crystal  symmetry  system  functional  remark  result
CsCl2  P-1, No. 2  neutral Cl vacancy (VCl) (1-fold site), cell size N_atoms = 30  r²SCAN  -  calculated E_gap (HOMO-LUMO) 1.561 eV
(11-20)-oriented SrYPt2P2 surface  P-3m1, No. 164  6.1 Å thick  r²SCAN  -  work function Φ 3.98 eV
(100)-oriented Co3PtPd2 surface  C2/m, No. 12  10.9 Å thick  r2SCAN+rVV10  -  work function Φ 4.67 eV
ScAuGa  P-6m2, No. 187  -  r2SCAN+SOC  -  D(E) averaged from about 0.4 eV below to about 0.4 eV above EF 0.439 states/eV per atom
CaAuAl  P-62m, No. 189  -  SOGGA  -  D(E) averaged from about 0.2 eV below to about 0.2 eV above EF 0.536 states/eV per atom
MgCd2HgTe4  I-42m, No. 121  neutral native Cd interstitial (Cd_{i}), cell size N_atoms = 40  M06  doubtful  calculated largest energy gap near the Fermi level 1.170 eV
(100)-oriented Ti5In2Bi surface  I4/mmm, No. 139  6.3 Å thick  vdW-DF3-opt2  doubtful: it includes the strain energy of another functional's geometry  surface formation energy 1.45 J/m²
In3GaSe3S  -  neutral Se vacancy (VSe) (site 3 of 3) in a sheet, cell size N_atoms = 32  HISS  doubtful  valence band maximum below the vacuum level 6.16 eV
La3Ni7Cu2  C2/m, No. 12  -  r2SCAN+rVV10  -  D(E) averaged from about 0.4 eV below to about 0.4 eV above EF 0.631 states/eV per atom
VHf2TaC4  R-3m, No. 166  -  PET-OMAD-S (machine-learned potential)  -  GH 181.3 GPa; Young's modulus (Voigt–Reuss–Hill average) 443.5 GPa; elastic modulus C11 494.9 GPa; elastic modulus C12 139.5 GPa; elastic modulus C13 165.1 GPa; elastic modulus C33 473.9 GPa
SrZrGeO5  C2/c, No. 15  -  GW (G0W0@HSE06)  -  calculated largest energy gap near the Fermi level 6.343 eV; calculated E_gap (HOMO-LUMO) 6.343 eV
(101)-oriented Rb2TeBr4I2 surface  I4/m, No. 87  6.4 Å thick  PET-MAD-S 1.6+D3(BJ) (machine-learned potential)  -  surface formation energy 0.13 J/m²
Rb2NaRhCl6  P-3m1  (10-10) surface, 12.0 Å film  HSE  -  EA 2.86 eV
(10-10)-oriented RuCoNi2 surface  R-3m, No. 166  5.9 Å thick  GGA-PBEsol  -  surface formation energy 2.75 J/m²
Ba2PdCuAl6  R-3m  neutral Al-on-Cu antisite, 40-atom cell, from the pure elements  TPSS  doubtful: it includes the strain energy of another functional's geometry  E_form 0.08 eV
(110)-oriented CaIrO3 surface  Cmcm, No. 63  9.0 Å thick  GAM  doubtful: it includes the strain energy of another functional's geometry  surface formation energy 1.26 J/m²